crystal, symmetry, system, theory, remark, result
gaseous BiOCl, -, name: chlorooxobismuth, binary-encounter-Bethe (BEB) theory on G0W0 levels//ωB97X-D3(BJ), not checked against measurements, total electron-impact ionization cross section Q_ion(100 eV) 9.44 Å²; total electron-impact ionization cross section Q_ion(200 eV) 7.33 Å²; total electron-impact ionization cross section Q_ion(500 eV) 4.22 Å²; total electron-impact ionization cross section Q_ion(1000 eV) 2.54 Å²
amorphous ternary oxide containing gallium and zinc in a mole ratio of 1 to 1, -, "O atom (neighbours Ga at 1.80 Å (which has 4 O), Ga at 1.87 Å (5 O), Ga at 1.88 Å (5 O)), defect-free, quenched sample 2, 1 eV broadening, energy scale calibrated to ZnO's measured peak", LAK with a full core hole on r²SCAN geometries, not checked against measurements; a learned potential made the glass, "X-ray absorption cross-section σ at O K-edge peak 1 of 3 1.01 Mb; σ_peak (O K-edge, 2nd of 3 peaks) 0.98 Mb; photoabsorption cross-section σ at the 3rd of 3 O K-edge peaks 0.73 Mb"
"As-substituted GaN (P63mc, N-site dopant fraction 1.39%, dopant density 6.1×10²⁰ cm⁻³)", -, "periodic array of neutral dopants, at the undoped r2SCAN lattice, no spin-orbit coupling", TASK on r²SCAN geometries, not checked against measurements, doping shift ΔE_v of the lowest-energy component of the split VB edge -0.120 eV; lowest-sublevel spectral weight of the split valence band edge E_v 53 %; doping-induced shift of the second-lowest VBM-derived level 0.290 eV; VBM spectral weight (second split component from the bottom) 41 %
a-In–Ga–Zn–O with cation ratio In:Ga:Zn = 1:3:2, -, "O atom (neighbours Ga at 1.87 Å (which has 4 O), Ga at 1.95 Å (5 O), Zn at 1.96 Å (4 O)), defect-free, quenched sample 6, 1 eV broadening, energy scale calibrated to ZnO's measured peak", r²SCAN with a full core hole, not checked against measurements; a learned potential made the glass, "X-ray absorption cross-section σ at O K-edge peak 1 of 3 1.18 Mb; σ_peak (O K-edge, 2nd of 3 peaks) 1.02 Mb; photoabsorption cross-section σ at the 3rd of 3 O K-edge peaks 0.72 Mb"
gaseous CH2CNCCH, -, 10 Pa in 100 Pa of N2, unimolecular rate theory on r²SCAN-D4//PBE0-D3(BJ), the same calculation in ωB97M-V missed its lab check on main-group rates; faster routes may be missing, decadic logarithm of the maximum total rate coefficient for single-step unimolecular decomposition in s⁻¹ at 100 °C -31.2; decadic logarithm of the maximum total rate coefficient for single-step unimolecular decomposition in s⁻¹ at 200 °C -20.8; decadic logarithm of the maximum total rate coefficient for single-step unimolecular decomposition in s⁻¹ at 300 °C -14.1; decadic logarithm of the maximum total rate coefficient for single-step unimolecular decomposition in s⁻¹ at 400 °C -9.6; temperature for an upper-limit total one-step unimolecular decomposition rate of 0.01 s⁻¹ 700 °C
MgZnSe2, P-4m2, "P-on-Mg substitution, an ordered alloy", DFT-HSE06, -, minimum P–Se interatomic distance in charge state -1 2.40 angstrom; off-center displacement of P (charge state -1) 0.87 angstrom
H interstitial near the Ge(001) interface with HfO2, -, "0.2 Å into the Ge from interface 1, the upper (001) face of Ge against HfO2, bonded to 1 O at charge +1, bonded to 1 O at charge -1", HISS, "one site in one model; one charge is only metastable; includes a wider rearrangement of the stack; the H stays a proton, with its electrons on the stack's own atoms; the same calculation in HSE06 missed its lab check", "ε(+1/-1) − E_VBM, Ge 1.44 eV"
SiH3CH3* dissociation to CH3* and SiH3* on Co–Si-terminated CoSi(100) with an adlayer of 20.5 Co atoms nm⁻², -, 1.17 nm² cell, rev-vdW-DF2, not checked against measurements; a pose with a barely broken bond is lower; an adsorbed state may be short-lived; it may split as it lands, energy of reaction with all species adsorbed separately -0.47 eV
an O vacancy holding one H in amorphous In-Hf-Zn oxide (In:Hf:Zn = 3:1:2), -, mean over sites, DD-PBE0, a learned potential made the glass; not checked against measurements, "lowest elementary-step barrier for H leaving a metal to become a hydroxyl, charge +1 1.40 eV; lowest barrier for a single H hop between metal atoms, charge state +1 1.20 eV"
bare amorphous HfO2, -, "etch step *OH + *OH → *O + H2O(g) (H2O forming from OH and a neighbouring OH; once the site has reacted with 2 HBr), 1.19 nm² cell", r²SCAN+rVV10, not checked against measurements; a higher saddle may lie on the way; one patch of a glass that a learned potential made; the initial surface may have a lower form, "E_a,overall (largest rise from any state to a later one, incl. desorption) 1.77 eV"
bare Ag(111), -, "ordered monolayer of the carboxylic acid C3H6O2 (R-COOH → RCOO* + ½ H2, R = ethyl), 5.56 molecules per nm², 2 per cell", r²SCAN+rVV10 on rev-vdW-DF2 geometries, this kind of calculation missed its lab check; such changes were mostly too negative, work function change upon coating -0.15 eV
CH3 on Al/Rh-terminated RhAl(110) in the presence of preadsorbed CH2CHCH2 (3.0 × 10¹⁴ cm⁻²), -, 1.01 nm² cell, rev-vdW-DF2, -, "shortest C-Rh distance (adsorbate C, surface Rh) 2.18 angstrom; C–H bond length in the adsorbate 1.10 angstrom"
MoN, Pnma, carbon trapped by the molybdenum vacancy, DFT-r2SCAN, not checked against measurements, log10 of the vacancy concentration per host atom required to trap 50% of the C at 100 °C -9.9; log10 of the vacancy concentration per host atom required to trap 50% of the C at 400 °C -5.4; log10 of the vacancy concentration per host atom required to trap 50% of the C at 800 °C -3.2
amorphous ZrF4, -, "reaction Zr* + 4 F* + H2(g) → Zr vacancy + ZrHF3(g) + HF(g) at a top Zr atom (originally bonded to 6 F), 1.39 nm² cell", r²SCAN+rVV10, this method missed its lab check on which materials etch; one site of one small amorphous model, overall ΔE per removed atom 5.23 eV
oxygen vacancy with an added hydrogen atom near the interface of amorphous Al2O3 deposited on β-Ga2O3(-201), -, 0.7 Å into the amorphous Al2O3 from interface 2, DFT-HSE06, one site in one model; a lower structure may be missing; the passivant doesn't stay bonded at the defect; its depth differs with its charge; not checked against measurements, binding energy (positive if bound) relative to interstitial H 4.3 Å into the β-Ga2O3 (Fermi level at the VBM of β-Ga2O3) 1.12 eV
zinc blende GaAs, F-43m, "Te-on-As substitution, in its lowest form at each charge", DD-r²SCAN, -, "triply degenerate eigenvalue of the elastic dipole tensor (q = +1, E_F = E_v, > 0 for dilatation of the crystal) 6.4 eV"
(001)-oriented polar orthorhombic HfO2 (space group Pca2_1) between short-circuited titanium-terminated TiN(111) electrodes, -, "8 cation planes thick, rock-salt TiN strained to fit the film, abrupt single-domain model, polarization counted from cubic fluorite, with 1/2 O added and 1/2 H added for each outermost cation at its top interface, polarized away from the top interface", TASK on r²SCAN+rVV10 geometries, the same calculation in HSE06 missed its lab check, Schottky barrier for electrons Φ_Bn (P away from the contact) 1.50 eV; n-type SBH (polarization into the interface) 1.63 eV; φ_Bp at the interface where P points from the electrode into the film 4.35 eV; p-type SBH (polarization into the interface) 4.22 eV
"Si(111), with one Br on each top Si atom", -, "etch step (*Si)3SiBr + H2O(g) → (*Si)3Si(OH) + HBr(g) (H2O replacing Br), 1.15 nm² cell", rev-vdW-DF2//r²SCAN+rVV10, r2SCAN+rVV10 missed its lab check on barriers; a higher saddle may lie on the way, forward barrier from the adsorbed state 1.50 eV; ΔE‡ measured from the separated reactants 1.35 eV; activation energy of the reverse reaction starting from the adsorbed products 1.53 eV
"Ir(111), with a quarter layer of O in fcc hollows (2×2)", -, "C atom (in C7H9; bonded to H and 2 C; C-C 1.39 to 1.40 Å) of the adsorbed product of the step Ru(EtCp)2 → Ru(EtCp)* + EtCp*, coverage 0.98 per nm²", r²SCAN+rVV10, the product may have lower forms, length of the C–H bond 1.08 angstrom; height relative to the topmost heavy atom of the surface before adsorption 2.4 angstrom
"hydroxylated hexagonal La2O3(0001), with 10.0 OH per nm²", -, "surface O atom (bonded to H and 2 La, and to Al of the adsorbate; 0.2 Å above the adsorbate-free surface's top heavy atom) beside the adsorbed product of the step O-H* + AlCl3 → O-AlCl2* + HCl, coverage 0.83 per nm²", PBEsol ΔSCF on r²SCAN+rVV10 geometries, "its lab check passed, but had no case like this; one of several forms of this termination; the surface is metastable, as it has a lower form; the product may have lower forms; a little less sure, as it converged slowly", "O 1s binding energy (referenced to the vacuum level of the adsorbate-free surface, calibrated to one measured line) 535.77 eV"
amorphous In-Ga oxide (In:Ga = 3:1), -, "O atom (bonded to 4 In at 2.07 to 2.29 Å), defect-free, quenched sample 8", r²SCAN with semicore states, such values missed their lab check; a learned potential made the glass, oxygen-17 quadrupolar coupling C_Q 2.14 MHz
wurtzite ZnO with Ca on 25% of the cation sites, -, "(0001) film at -2% biaxial strain, one quasi-random Zn36Ca12O48 cell", r²SCAN+rVV10, not checked against measurements, piezoelectric coupling coefficient k_t^2 13.6 %
"freestanding Hf0.5Zr0.5O2 membrane with (-111) faces and 6 cation layers, derived from the monoclinic P21/c polymorph", -, "Hf and Zr in alternate planes, bare, doped with 1 Y for Hf and 1 interstitial H per 44 Å² cell, dopants in the second cation layer", r²SCAN+rVV10, not checked against measurements; the k-mesh can miss a band edge, E_vac − E_VBM at the surface closest to the dopants 6.80 eV; IE (face away from the dopants) 6.73 eV; electron affinity (EA) at the face closest to the dopants 2.90 eV; electron affinity (EA) at the face farther from the dopants 2.83 eV; calculated E_gap (counting any surface states) 3.90 eV
bixbyite In2O3, Ia-3, "defect pair of interstitial H and a Zn-on-In substitution, on the In site with 6 O neighbours at a mean 2.19 Å, net spin 1 μB at charge +1 and 0 μB at charge 0, in a metastable form at charge 0", DD-r²SCAN + one-dimensional multiphonon theory with HSE06 coupling, "the carrier changes its orbital on the way; other routes probably dominate; such values missed their lab check badly, and real capture can be far faster", "direct nonradiative multiphonon electron capture cross section at T = 300 K, initial charge state +1 8e-19 cm²"
Pt, Fm-3m, "interstitial He, most stable site, He taken from He gas", PBEsol on rescaled r²SCAN geometries, "not checked against measurements; run without spin, though r2SCAN would give the crystal moments", heat of solution without zero-point correction 5.10 eV; zero-point-corrected dissolution energy (zero-point term from r²SCAN) 5.21 eV
clean (100) surface of copper, -, "Ru atom (bonded to H and 6 C, and to 4 Cu of the surface) of intact adsorbed Ru(EtCp)2, coverage 0.99 per nm²", RPBE ΔSCF on r²SCAN+rVV10 geometries, "not checked against measurements; partly dissociated, with a bond stretched by over 18%; less sure for a transition metal in a compound", "core-level Ru 3d5/2 binding-energy shift (relative to Ru bonded to 10 C in gaseous Ru(EtCp)2, after adding the adsorbate-free surface's work function) -1.38 eV"
cubic Sc2O3, -, "defect pair of a Sc vacancy and a N-on-O substitution, charge 0, C1 symmetry, local vibrational mode: the only one, mainly a stretch of O-N", DFT-r2SCAN, "its lab check passed, but had no case like this", ν_harm 1436 cm^-1; harmonic frequency ω with nitrogen-15 substituted for the defect's nitrogen-14 atom 1410 cm^-1; harmonic vibrational frequency with ¹⁸O substituted for ¹⁶O at an O site 1.26 Å from the defect N atom 1400 cm^-1
reaction CHCCHC* → 2 CHC* on Ni/Si-terminated NiSi(010) (axes b < a < c), -, -, harmonic transition-state theory on RPBE//rev-vdW-DF2, the surface itself rearranges, "log10 of the forward rate coefficient in s⁻¹ at 200 °C 0.4; log10 of the forward rate coefficient in s⁻¹ at 300 °C 2.7; log10 of the forward rate coefficient in s⁻¹ at 400 °C 4.4; lg(k_rev/s⁻¹) at 300 °C, site-normalised, unit coverages 5.3"
gaseous W(CO)4(PMe3)⁺, -, "doublet, cation of: tetracarbonyl(trimethylphosphine)tungsten", ωB97X-D3(BJ), -, zero-point energy 4.029 eV
theta-Al2O3, -, "defect pair of interstitial H and a Mg-on-Al substitution, charge -1, spin 1/2, on the Al site with 6 O at a mean 1.93 Å, about C1 symmetry, nucleus: Al with 4 O at 1.77 to 1.79 Å and 1 H at 1.99 Å, 1.99 Å from the atom with the most spin", r²SCAN on HSE06 geometries, this charge is never the stable one, integrated spin magnetization in the atom's Voronoi volume 0.034 electrons
Ti5Si3, P63/mcm, "single Si self-diffusion hop by the vacancy mechanism, 3.97 Å jump with fractional vector 0.39, 0.61, 0", DFT-r2SCAN, not checked against measurements; not relaxed in its magnetic state; another atom leaves its site on the way, energy barrier E_b 5.42 eV
Al7BN8, Cm, "Sc on Al's site, an ordered alloy, on the 4b site with 4 N neighbours at a mean 1.90 Å", DFT-r2SCAN, "may be far off, from a poor partition", scandium Bader net charge at a total defect charge of +2 1.86 e; scandium Bader net charge at a total defect charge of 0 1.88 e; scandium Bader net charge at a total defect charge of -1 1.70 e; scandium Bader net charge at a total defect charge of -2 1.72 e